Computed values

| compound | symmetry | system | method | remark | result |
|---|---|---|---|---|---|
| ordered Na₀.₇₅Li₀.₂₅S | P3m1 | +1% isotropic strain within the (0001) plane | DFT (PBEsol) | - | strain-induced change in total energy 0.725 meV/atom; mean in-plane normal stress in the tension-positive convention 0.776 GPa |
| PdCo₆ | P3̄m1 | +1.5% isotropic strain within the (0001) plane | MEAM (force field) | - | strain-induced change in total energy 5.786 meV/atom; mean in-plane normal stress in the tension-positive convention 5.088 GPa |
| InSe | - | freestanding sheet, strained -1% along both in-plane axes | PET-OMat-S (machine-learned potential) | - | strain-induced change in total energy 1.433 meV/atom; average in-plane stress (tensile positive) -0.643 N/m |
| PbGeCSi | P3m1 | -3.6% isotropic strain within the (0001) plane | DFT (PBEsol) | - | strain-induced change in total energy 35.18 meV/atom; mean in-plane normal stress in the tension-positive convention -8.168 GPa |
| Ni₄CoFe₅ | P2/m | -0.5% isotropic strain within the (001) plane | PET-OMat-S (machine-learned potential) | - | strain-induced change in total energy 0.640 meV/atom; mean in-plane normal stress in the tension-positive convention -1.874 GPa |
| GaAu₄La₂Sb | R3̄m | -1.2% isotropic strain within the (101̄0) plane | DFT (PBEsol) | - | strain-induced change in total energy 0.716 meV/atom; mean in-plane normal stress in the tension-positive convention -0.474 GPa |
| 14H-SiC | P3m1 | +1.6% isotropic strain within the (0001) plane | DFT (PBEsol) | doubtful | strain-induced change in total energy 8.709 meV/atom |
| ordered W₀.₂₅Mo₀.₇₅O₃ | Pm | -1.2% isotropic strain within the (001) plane | rVV10 | - | strain-induced change in total energy 2.967 meV/atom; mean in-plane normal stress in the tension-positive convention -3.093 GPa |